DFT results

We ran r2SCAN meta-GGA on the (10-10) surface of ScTi2GeN2 (P63/mmc) (slab: large) and found that its adsorption energy of H by r2SCAN is 0.09 eV.
We ran r2SCAN meta-GGA on Cu₃O (#162) (slab: large) and found that its adsorption energy of H by r2SCAN is -1.08 eV, its adsorption energy of O by r2SCAN is 0.79 eV and its adsorption energy of H less that of O by r2SCAN is -1.87 eV.
When Ni4ZnGa3 (Cmmm) (slab: large) is calculated with r2SCAN meta-GGA, the adsorption energy of H by r2SCAN is -0.48 eV, the adsorption energy of Cl by r2SCAN is -1.06 eV and the adsorption energy of H less that of Cl by r2SCAN is 0.58 eV.
When a NiIr₂Zn₂Ge₂(001) slab (#123) (slab: large) is calculated with r2SCAN meta-GGA, the adsorption energy of H by r2SCAN is -0.63 eV, the adsorption energy of CO by r2SCAN is -0.76 eV and the adsorption energy of H less that of CO by r2SCAN is 0.13 eV.
We ran r2SCAN meta-GGA on a Ta₈Mo₄AsSe₂₃(001) slab (#8) and found that its adsorption energy of H by r2SCAN is -0.69 eV.
We ran r2SCAN meta-GGA on a Ni₂FeTe₄(001) slab (#12) (slab: large) and found that its adsorption energy of H by r2SCAN is 0.57 eV, its adsorption energy of S by r2SCAN is 0.86 eV and its adsorption energy of H less that of S by r2SCAN is -0.28 eV.
When a Pt₃B(010) slab (#17) (slab: large) is calculated with r2SCAN meta-GGA, the adsorption energy of H by r2SCAN is -0.37 eV, the adsorption energy of S by r2SCAN is -1.01 eV and the adsorption energy of H less that of S by r2SCAN is 0.63 eV.
When Ti₇C₆N (#71) is calculated with r2SCAN meta-GGA, the adsorption energy of H by r2SCAN is -0.41 eV.
We ran r2SCAN meta-GGA on Ta₃Au (#166) and found that its adsorption energy of H by r2SCAN is -1.11 eV.
When a NiCu₂Ga₅(101̄4) slab (#166) (slab: large) is calculated with r2SCAN meta-GGA, the adsorption energy of H by r2SCAN is -0.20 eV, the adsorption energy of CO by r2SCAN is -1.17 eV and the adsorption energy of H less that of CO by r2SCAN is 0.97 eV.
When a MoAlB MAB phase(010) slab is calculated with r2SCAN meta-GGA, the adsorption energy of H by r2SCAN is -0.73 eV.
We ran r2SCAN meta-GGA on an α-molybdenum digermanide(102) slab (slab: large) and found that its adsorption energy of H by r2SCAN is -0.14 eV, its adsorption energy of S by r2SCAN is -2.03 eV and its adsorption energy of H less that of S by r2SCAN is 1.89 eV.
When a Co₄Ge₃As(011) slab (#6) (slab: large) is calculated with r2SCAN meta-GGA, the adsorption energy of H by r2SCAN is -0.41 eV, the adsorption energy of S by r2SCAN is -1.22 eV and the adsorption energy of H less that of S by r2SCAN is 0.81 eV.
When a TiV₂C(021) slab (#63) is calculated with r2SCAN meta-GGA, the adsorption energy of H by r2SCAN is -1.39 eV.
When a Zr₂₄O₇N₂₀(0001) slab (#162) (slab: large) is calculated with r2SCAN meta-GGA, the adsorption energy of H by r2SCAN is 0.71 eV.
When a Ta₃Fe₂Ru₂(110) slab (#139) (slab: large) is calculated with r2SCAN meta-GGA, the adsorption energy of H by r2SCAN is -0.91 eV.
When the (100) surface of rock-salt TiC (Fm-3m) (slab: large) is calculated with r2SCAN meta-GGA, the adsorption energy of H by r2SCAN is -0.52 eV.
We ran r2SCAN meta-GGA on a PdAsP(100) slab (#198) and found that its adsorption energy of H by r2SCAN is -0.49 eV, its adsorption energy of SH by r2SCAN is -0.62 eV and its adsorption energy of H less that of SH by r2SCAN is 0.13 eV.
We ran r2SCAN meta-GGA on an Ir₁₀Cu₂Au₁₆Be₁₂Cd₂Al₃(010) slab (#8) and found that its adsorption energy of H by r2SCAN is -0.03 eV, its adsorption energy of O by r2SCAN is 1.23 eV and its adsorption energy of H less that of O by r2SCAN is -1.27 eV.
We ran r2SCAN meta-GGA on the (10-1) surface of NbSe3 (P21/m) and found that its adsorption energy of H by r2SCAN is 0.62 eV.
When a Ni₁₁Ru₁₁Al₂₀Te₂(001) slab (#115) (slab: large) is calculated with r2SCAN meta-GGA, the adsorption energy of H by r2SCAN is 0.05 eV, the adsorption energy of OOH by r2SCAN is 4.59 eV and the adsorption energy of H less that of OOH by r2SCAN is -4.54 eV.
When a CoNi₄Sb₄Te(0001) slab (#156) is calculated with r2SCAN meta-GGA, the adsorption energy of H by r2SCAN is 0.28 eV, the adsorption energy of S by r2SCAN is 0.56 eV and the adsorption energy of H less that of S by r2SCAN is -0.28 eV.
When an antiperovskite Ni₃InN(100) slab (slab: large) is calculated with r2SCAN meta-GGA, the adsorption energy of H by r2SCAN is -0.35 eV.
When a TiFeSb(111) slab (#216) (slab: large) is calculated with r2SCAN meta-GGA, the adsorption energy of H by r2SCAN is -1.09 eV, the adsorption energy of N by r2SCAN is -2.23 eV and the adsorption energy of H less that of N by r2SCAN is 1.14 eV.